Computed values

formula	space group	system	method	remark	isotropic ¹⁷⁷Hf hyperfine coupling a [MHz]	axial ¹⁷⁷Hf hyperfine coupling b (A∥ = a + 2b) [MHz]
monoclinic HfO2	P21/c	La on Hf's site next to a vacancy of O, charge +2, spin 1/2, on the O site with 3 Hf at a mean 2.08 Å, about C1 symmetry, nucleus: Hf with 6 O at 1.98 to 2.13 Å, 2.13 Å from the atom with the most spin	DD-PBE0 on HSE06 geometries	the isotropic part lacks core polarization	-23.3	-0.38